Formula, Space group, Case, Functional, Remark, Result
O-deficient t-Hf₀.₅Zr₀.₅O₂ (P42/nmc) with 1.56% of O sites vacant and uncompensated, -, "epitaxial constraint: polar phase (001), biaxial strain 0%, orientation of lowest energy for this phase, 1 SQS, Hf₁₆Zr₁₆O₆₃", LDA, not checked against measurements, shortest edge of the pseudocubic cell 4.997 Å; middle edge of the pseudocubic cell 5.006 Å; longest edge of the pseudocubic cell 5.197 Å
YCo2Si2, I4/mmm, r2SCAN structure, LAK + Boltzmann transport with a constant relaxation time, the same calculation in r2SCAN missed its lab check on Hall coefficients for a constant mean free path; a component's sign depends on the scattering that is assumed, ordinary weak-field Hall coefficient at 295 K (negative if electron-like) (field along a) 4.89 ×10⁻¹⁰ m³/C; ordinary weak-field Hall coefficient at 295 K (negative if electron-like) (field along c) 3.19 ×10⁻¹⁰ m³/C; ordinary weak-field Hall coefficient at 295 K (negative if electron-like) (averaged over directions) 4.33 ×10⁻¹⁰ m³/C
gas-phase dissociative ionization e⁻ + Mo(EtCp)(CO)2(NO) → Mo(CO)2(NO) + EtCp⁺ + 2 e⁻, -, -, PBE0-D3(BJ)//ωB97X-D3(BJ), not checked against measurements; the double hybrid and the other functionals disagree; a ground state's spin is unsure, thermochemical threshold energy at 0 K 12.75 eV
ferroelectric orthorhombic zirconium dioxide, -, silver at the zirconium position, r2SCAN with HSE06 band edges, -, zero phonon line (hole capture at charge -3) 2.91 eV; relaxation energy (hole capture at charge -3) 0.91 eV; mean phonon energy (hole capture at charge -3) 59 meV; lower bound on the Huang Rhys factor (hole capture at charge -3) 15.4; classical barrier to nonradiative capture (hole capture at charge -3) 1.09 eV; emission width at 300 K (hole capture at charge -3) 0.60 eV
regular Si-Si bond with added H near the interface of Si4O5N2 on Si(001), -, "Si side of interface 1, d = 1.0 Å", r²SCAN, one site in one model; the passivant doesn't stay bonded at the defect; this method missed its lab check, N-H bond length (charge state +1) 1.036 Å; harmonic N-H stretch wavenumber (charge state +1) 3139 cm-1; anharmonic N-H stretch wavenumber (charge state +1) 2891 cm-1; harmonic N-D stretch wavenumber (charge state +1) 2294 cm-1; anharmonic N-D stretch wavenumber (charge state +1) 2163 cm-1
3C-SiC, F-43m, "interstitial C, 3C polytype, charge 0, spin 1, about D2d symmetry, nucleus: Si with 4 C at 1.78 to 1.89 Å, 1.78 Å from the atom with the most spin, mean of 4 alike", PBEsol on HSE06 geometries, not a gapped ground state in this method, net spin on the atom (in its Voronoi cell) 0.052 electrons
8-formula-unit anatase TiO₂ cell containing 2 Al_Ti and 1 oxygen vacancy (V_O), -, "lowest arrangement found, (001) film at -2% biaxial strain, space group P-1", PBEsol, not checked against measurements; the anatase cell is partly reconstructed; functionals give different forms of the anatase cell; its symmetry isn't settled, "lowest zone-center optical phonon (23-atom cell, no LO-TO splitting) 13 cm-1; highest zone-center optical phonon (23-atom cell, no LO-TO splitting) 941 cm-1"
B-niobium(V) oxide, -, "hydrogen at the oxygen position, 8f position, CN = 2 (Nb), average neighbour distance 1.94 Å", HSE06, -, "distance from the H atom to its nearest neighbour, Nb (charge +1) 1.91 Å; displacement of the H atom from the lattice site (charge +1) 0.19 Å; distance from the H atom to its nearest neighbour, Nb (charge 0) 1.92 Å; displacement of the H atom from the lattice site (charge 0) 0.09 Å"